## β-Si3N4(0001) bearing 6.0 NH2 groups and 6.0 NH groups per nm², reaction N-SiCl3* + NH2 → N-SiCl2(NH2)* + Cl (ligand's substitution by a radical; following N-H* + SiCl4 → N-SiCl3* + HCl; the grafted Si is bonded to one NH of the surface), 1.50 nm² surface cell
HSE06-D3(BJ)//r²SCAN+rVV10 with a CCSD(T) cluster correction results
remark: not checked against measurements; its electronic state is in doubt
Ea (relative to the path's starting point): 0.42 eV
saddle-point energy relative to the separated reactants: 0.13 eV

## bare α-quartz SiO2(0001), closed by siloxane bridges, etch step (*O)3SiF + HF(g) + HF(g) → (*O)2SiF2 + *OH + HF(g) (HF breaking the Si-O back bond, with a second HF as the proton's relay; once the site has reacted with 1 HF), 1.44 nm² cell
r²SCAN+rVV10 results
remark: this method missed its lab check on barriers
Ea (from the adsorbed state): 0.75 eV
relative TS energy (separated reactants = 0): -0.03 eV
transition-state energy relative to the adsorbed products: 0.21 eV

## a-InGaZnO4 slab with a surface OH concentration of 6.9 per nm², reaction O-H* + HfCp(NMe2)3 → O-Hf(C5H5)(NMe2)2* + HNMe2 (first ligand exchange), 1.16 nm² supercell
HSE06-D3(BJ)//r²SCAN+rVV10 results
remark: r2SCAN+rVV10 missed its lab check on barriers; a barrierless path may exist; a higher saddle may lie on the way; one patch of a glass that a learned potential made
activation energy Ea measured from the adsorbed state: 1.24 eV
relative energy of the TS (separated reactants = 0): -1.25 eV
transition-state energy relative to the adsorbed products: 0.99 eV
effective activation barrier E_eff (maximum height of any state above any preceding state, desorption included): 1.24 eV

## GaN(10-10), with one NH2 on each top Ga and one H on each top N, reaction N-H* + SiH3(NiPr2) → N-SiH3* + HNiPr2 (first ligand exchange), 0.99 nm² cell
r²SCAN+rVV10 results
remark: this method missed its lab check on barriers; a higher saddle may lie on the way
activation energy Ea measured from the adsorbed state: 0.97 eV
relative energy of the TS (separated reactants = 0): 0.34 eV
transition-state energy relative to the adsorbed products: 0.81 eV
effective activation barrier E_eff (maximum height of any state above any preceding state, desorption included): 0.97 eV

## hydrogen-covered germanium (111) surface, reaction GeH4(g) + H* → GeH3* + H2(g) (exchange with a surface group; the molecule's Ge atom gives one of its own H atoms to the leaving group, and takes the surface's) at a surface Ge atom, 1.25 nm² surface cell
rev-vdW-DF2//r²SCAN+rVV10 results
remark: not checked against measurements
Ea from the adsorbed state: 1.94 eV
saddle-point energy relative to the separated reactants: 1.81 eV
barrier for the back reaction of the adsorbed products: 2.32 eV
ΔE‡_overall, largest rise from any state to a subsequent one, desorption step included: 1.94 eV

## otherwise H-terminated Si(001)-(2×1), reaction GeCl3* + H* → GeCl2* + HCl(g) (elimination from an adsorbed fragment; the group's Cl leaves with the other site's H) at neighbouring atoms of two dimers in one row (Ge-GeCl3 and Ge-H), 2.36 nm² supercell
HSE06-D3(BJ)//r²SCAN+rVV10 results
remark: not checked against measurements
barrier height ΔE‡: 2.28 eV

## monoclinic HfO2(001) bearing 7.6 bridging OH per nm² (hydroxylated), reaction O-AlMe2* + H2O → O-AlMe(OH)* + CH4 (co-reactant's ligand exchange; following O-H* + AlMe3 → O-AlMe2* + CH4; the grafted Al is bonded to two O and one OH of the surface), 1.06 nm² supercell
HSE06-D3(BJ)//r²SCAN+rVV10 results
remark: r2SCAN+rVV10 missed its lab check on barriers; the barrier may be largely the molecule's release from another site
activation energy Ea measured from the adsorbed state: 1.17 eV
relative energy of the TS (separated reactants = 0): 0.17 eV
transition-state energy relative to the adsorbed products: 1.90 eV

## adsorbate-free anatase TiO2(101), reaction AlMe2(OiPr) → AlMe(OiPr)* + Me* (dissociative adsorption), 1.16 nm² supercell
HSE06-D3(BJ)//r²SCAN+rVV10 results
remark: r2SCAN+rVV10 missed its lab check on barriers; a lower path may exist
activation energy Ea measured from the adsorbed state: 0.79 eV
relative energy of the TS (separated reactants = 0): -1.94 eV
Ea,rev: 1.04 eV

## H-terminated Si(100)-(2×1) with one H per dimer atom, reaction Si-H* + Mn(iPr-amd)2 → Si-Mn(iPr-amd)* + HiPr-amd (ligand exchange on a hydrogen-ended surface; iPr-amd = N,N'-diisopropylacetamidinato), 1.18 nm² surface cell
HSE06-D3(BJ)//r²SCAN+rVV10 results
remark: not checked against measurements; crowded by its periodic images
Ea from the adsorbed state: 0.58 eV
saddle-point energy relative to the separated reactants: -0.49 eV
barrier for the back reaction of the adsorbed products: 0.91 eV

## 2×1-reconstructed clean Ge(001), reaction SnH4(g) → SnH3* + H* (dissociative adsorption; SnH3 goes to the Sn atom and H to the Ge atom) at the two atoms of one dimer (bare Ge and bare Sn), 2.56 nm² surface cell
rev-vdW-DF2//r²SCAN+rVV10 results
remark: r2SCAN+rVV10 missed its lab check on barriers; one fragment hasn't reached its own site
Ea from the adsorbed state: 0.22 eV
saddle-point energy relative to the separated reactants: -0.22 eV
maximum uphill energy along the reaction pathway, from any state to any later one: 0.22 eV

## GaP (110) surface, no adsorbates, etch step *GaCl + HCl(g) → *GaCl-Cl + H (on 1 P), where Cl is shared with Ga (HCl splitting its H-Cl bond; once the site has reacted with 1 HCl), 1.25 nm² surface cell
r²SCAN+rVV10 results
remark: not checked against measurements; a higher saddle may lie on the way; the saddle covers only a later part of the step
activation barrier from the start of the path: 1.09 eV
transition-state energy vs. reactants at infinite separation: -0.54 eV

## amorphous Al2O3 with 7.2 OH per nm², etch step *Al + *OH + HBr(g) → *Al-Br + H2O(g) (HBr turning OH into H2O), 1.11 nm² cell
rev-vdW-DF2//r²SCAN+rVV10 results
remark: not checked against measurements; a higher saddle may lie on the way; a lower path may exist; one patch of a glass that a learned potential made; other bonds change too; the saddle covers only a later part of the step; the surface is metastable, as it has a lower form
Ea from the adsorbed state: 0.04 eV